Calculated properties

Q: What does r2SCAN + transition-state theory give for substitutional hydrogen on an oxygen site, H_O, in amorphous indium gallium zinc oxide (In:Ga:Zn = 4:1:1) (site-averaged) (remark: a learned potential made the glass; not checked against measurements; in r2SCAN it would probably ionise first at some sites)?
A: The log10 of the lowest-barrier hop's rate per second (charge +1, H moves among the metals, at 100 °C) is -7.5, the log10 of the lowest-barrier hop's rate per second (charge +1, H moves among the metals, at 250 °C) is -1.5 and the log10 of the lowest-barrier hop's rate per second (charge +1, H moves among the metals, at 400 °C) is 1.8.

Task: estimate the HSE06 (relaxed in HSE06) + transition-state theory with r2SCAN prefactors result for H interstitial in an amorphous In-Ga mixed oxide (In:Ga = 1:1 by moles of metal) (site-averaged) (remark: a learned potential made the glass; not checked against measurements).
Answer: log10 of the lowest-barrier hop's rate per second (charge +1, the proton moves to another O, at 100 °C) 4.4, log10 of the lowest-barrier hop's rate per second (charge +1, the proton moves to another O, at 250 °C) 6.8 and log10 of the lowest-barrier hop's rate per second (charge +1, the proton moves to another O, at 400 °C) 8.0

Task: estimate the r2SCAN + transition-state theory result for substitutional hydrogen on an oxygen site, H_O, in amorphous indium gallium zinc oxide (In:Ga:Zn = 4:2:3) (site-averaged) (remark: a learned potential made the glass; not checked against measurements; in r2SCAN it would probably ionise first at some sites).
Answer: log10 of the lowest-barrier hop's rate per second (charge +1, from H on metal to a hydroxyl, at 100 °C) -0.4, log10 of the lowest-barrier hop's rate per second (charge +1, from H on metal to a hydroxyl, at 250 °C) 3.5 and log10 of the lowest-barrier hop's rate per second (charge +1, from H on metal to a hydroxyl, at 400 °C) 5.7

Task: estimate the HSE06 + transition-state theory with r2SCAN prefactors result for a substitutional H on an O site in amorphous gallium zinc oxide (Ga/Zn = 1/2) (site-averaged) (remark: a learned potential made the glass; not checked against measurements).
Answer: log10 of the lowest-barrier hop's rate per second (charge +1, H moves among the metals, at 100 °C) -11.2, log10 of the lowest-barrier hop's rate per second (charge +1, H moves among the metals, at 250 °C) -4.1 and log10 of the lowest-barrier hop's rate per second (charge +1, H moves among the metals, at 400 °C) -0.2

Q: What does DD-PBE0 + transition-state theory with r2SCAN prefactors give for substitutional hydrogen on an oxygen site, H_O, in amorphous indium gallium zinc oxide (In:Ga:Zn = 1:1:2) (site-averaged) (remark: a learned potential made the glass; not checked against measurements)?
A: The log10 of the lowest-barrier hop's rate per second (charge +1, from H on metal to a hydroxyl, at 100 °C) is -2.7, the log10 of the lowest-barrier hop's rate per second (charge +1, from H on metal to a hydroxyl, at 250 °C) is 1.8 and the log10 of the lowest-barrier hop's rate per second (charge +1, from H on metal to a hydroxyl, at 400 °C) is 4.4.

Task: estimate the r2SCAN + transition-state theory result for an O vacancy holding two H in amorphous In-Ga-Zn oxide (In:Ga:Zn = 1:1:4) (mean over sites) (remark: a learned potential made the glass; not checked against measurements).
Answer: log10 of the lowest-barrier hop's rate per second (charge 0, H moves among the metals, at 100 °C) 2.7, log10 of the lowest-barrier hop's rate per second (charge 0, H moves among the metals, at 250 °C) 5.5 and log10 of the lowest-barrier hop's rate per second (charge 0, H moves among the metals, at 400 °C) 7.1

Q: What does HISS + transition-state theory with r2SCAN prefactors give for an O vacancy holding one H in amorphous In-Ga-Zn oxide (In:Ga:Zn = 5:1:6) (mean over sites) (remark: a learned potential made the glass; not checked against measurements; in r2SCAN it would probably ionise first at some sites)?
A: The log10 of the lowest-barrier hop's rate per second (charge +1, from H on metal to a hydroxyl, at 100 °C) is -4.2, the log10 of the lowest-barrier hop's rate per second (charge +1, from H on metal to a hydroxyl, at 250 °C) is 0.7 and the log10 of the lowest-barrier hop's rate per second (charge +1, from H on metal to a hydroxyl, at 400 °C) is 3.5.

Q: What does HSE06 + transition-state theory with r2SCAN prefactors give for hydrogen interstitial in low-density a-InGaZnO4 with a density of 5.53 g cm⁻³ (site-averaged) (remark: a learned potential made the glass; not checked against measurements; in r2SCAN it would probably ionise first at some sites)?
A: The log10 of the lowest-barrier hop's rate per second (charge -1, H moves among the metals, at 100 °C) is 0.9, the log10 of the lowest-barrier hop's rate per second (charge -1, H moves among the metals, at 250 °C) is 4.3 and the log10 of the lowest-barrier hop's rate per second (charge -1, H moves among the metals, at 400 °C) is 6.3.

Task: estimate the HISS + transition-state theory with r2SCAN prefactors result for interstitial H in amorphous In-Ga-Zn oxide (In:Ga:Zn = 1:4:1) (mean over sites) (remark: a learned potential made the glass; not checked against measurements; in r2SCAN it would probably ionise first at some sites).
Answer: log10 of the lowest-barrier hop's rate per second (charge -1, H moves among the metals, at 100 °C) -0.3, log10 of the lowest-barrier hop's rate per second (charge -1, H moves among the metals, at 250 °C) 3.5 and log10 of the lowest-barrier hop's rate per second (charge -1, H moves among the metals, at 400 °C) 5.6

Task: estimate the DD-PBE0 + transition-state theory with r2SCAN prefactors result for H_i defect in amorphous In-Ga-Zn oxide, cation ratio In:Ga:Zn = 2:3:1 (site-averaged) (remark: a learned potential made the glass; not checked against measurements).
Answer: log10 of the lowest-barrier hop's rate per second (charge +1, the proton moves to another O, at 100 °C) 5.3, log10 of the lowest-barrier hop's rate per second (charge +1, the proton moves to another O, at 250 °C) 7.5 and log10 of the lowest-barrier hop's rate per second (charge +1, the proton moves to another O, at 400 °C) 8.6

Task: estimate the r2SCAN + transition-state theory result for an O vacancy in amorphous In-Ga oxide (In:Ga = 3:1) (mean over sites) (remark: a learned potential made the glass; not checked against measurements).
Answer: log10 of the lowest-barrier hop's rate per second (charge +2, the vacancy moves, at 100 °C) 6.3, log10 of the lowest-barrier hop's rate per second (charge +2, the vacancy moves, at 250 °C) 8.2 and log10 of the lowest-barrier hop's rate per second (charge +2, the vacancy moves, at 400 °C) 9.2

Task: estimate the HSE06 (relaxed in HSE06) + transition-state theory with r2SCAN prefactors result for a-In2O3 with interstitial H (site-averaged) (remark: a learned potential made the glass; not checked against measurements; in r2SCAN it would probably ionise first at most sites; a larger cell would probably lower r2SCAN's barrier at some sites).
Answer: log10 of the lowest-barrier hop's rate per second (charge -1, H moves among the metals, at 100 °C) 2.8, log10 of the lowest-barrier hop's rate per second (charge -1, H moves among the metals, at 250 °C) 5.8 and log10 of the lowest-barrier hop's rate per second (charge -1, H moves among the metals, at 400 °C) 7.4